At the PBE level, a neutral vacant Si site (VSi) (next to 3 Mo, 5 Si and 2 W) in ordered W0.5Mo0.5Si2 (space group C2/m) (36-atom cell) shows a density of states within about 0.4 eV of the Fermi energy of 0.297 states/eV per atom.
At the MS2 level, Ge incorporated on the Al sublattice (GeAl) (next to 6 Al and 4 Pt) in Pt-Cu-Al compound Pt2CuAl6 (space group P-3m1) (16.7% Ge) shows a density of states within about 0.4 eV of the Fermi energy of 0.318 states/eV per atom.
According to LDA, a neutral vacant W site (VW) in Tl2WCl6 (thallium tungsten chloride) (space group Fm-3m) (36-atom cell) (remark: doubtful) has a density of states within about 0.4 eV of the Fermi energy of 0.300 states/eV per atom.
At the PBE level, a nanosheet of HfTaTe4 (hafnium tantalum telluride) shows a density of states within about 0.4 eV of the Fermi energy of 0.486 states/eV per atom.